Simulation summary

the RPA on formation and cohesion (on PBEsol's orbitals) run on rhombohedral CaLa2O6Zr (R3, no. 146) (remark: from hcp Zr) finished: ΔEf^RPA = -3.53 eV per atom
r2SCAN+rVV10 run on monoclinic AgLiS (C2/m, no. 12) finished: computed band gap = 1.13 eV
GGA-PBE run on trigonal ClGd2Mn (P3m1, no. 156) finished: volume per atom = 27.3 Å3/atom
r2SCAN+rVV10 run on monoclinic BaCaCl4 (P21/c, no. 14) finished: net spin moment = 0.00 μB per atom